Formula; Symmetry; Method; Energy of formation [eV per atom]
MoNb2Si2; P4/mbm; HSE06 hybrid DFT; -0.65